First-principles data

We ran r2SCAN on VPd7 (I4/mmm) (+2% uniaxial strain along [110]) and found that its unit-cell edge length a is 3.944 Å, its c-axis length is 15.14 Å, its ρ is 11.23 g/cm^3, its mean distance to the closest neighbouring atom is 2.691 Å, its distance from vanadium to the closest atom in its first coordination shell is 2.668 Å and its longest V–neighbour distance in the first coordination sphere is 2.817 Å.
When Ti2MoC2Si (P-6m2) is calculated with r2SCAN, the unit-cell edge length a is 3.074 Å, the c-axis length is 17.43 Å, the ρ is 5.677 g/cm^3 and the mean distance to the closest neighbouring atom is 2.204 Å.
When RbScTe2 (P63/mmc) (+1.6% biaxial strain in the (0001) plane) is calculated with r2SCAN, the unit-cell edge length a is 4.396 Å, the c-axis length is 16.75 Å, the ρ is 4.569 g/cm^3, the mean distance to the closest neighbouring atom is 3.152 Å, the distance from scandium to the closest atom in its first coordination shell is 2.990 Å and the longest Sc–neighbour distance in the first coordination sphere is 2.990 Å.
When GeSi2 (Imma) (+1% uniaxial strain along [010]) is calculated with r2SCAN, the unit-cell edge length a is 3.895 Å, the cell length b is 11.81 Å, the c-axis length is 5.490 Å, the ρ is 3.388 g/cm^3, the mean distance to the closest neighbouring atom is 2.379 Å and the distance from germanium to the closest atom in its first coordination shell is 2.411 Å.
We ran r2SCAN on AgZn3InS5 (P1) (at 3 GPa) and found that its unit-cell edge length a is 6.357 Å, its cell length b is 6.693 Å, its c-axis length is 10.25 Å, its ρ is 4.664 g/cm^3, its mean distance to the closest neighbouring atom is 2.330 Å and its distance from indium to the closest atom in its first coordination shell is 2.434 Å.
When Ba2SeH2 (I4/mmm) is calculated with HSE06, the unit-cell edge length a is 4.186 Å, the c-axis length is 13.84 Å, the ρ is 4.871 g/cm^3, the mean distance to the closest neighbouring atom is 2.806 Å and the average distance from Se to its 8 nearest neighbors is 3.496 Å.
When Y2NiZn (Fm-3m) is calculated with r2SCAN, the unit-cell edge length a is 6.930 Å, the ρ is 6.026 g/cm^3 and the mean distance to the closest neighbouring atom is 3.001 Å.
We ran HSE06 on Cs2FCl (R-3m) and found that its unit-cell edge length a is 4.585 Å, its c-axis length is 22.98 Å, its ρ is 3.815 g/cm^3 and its mean distance to the closest neighbouring atom is 3.193 Å.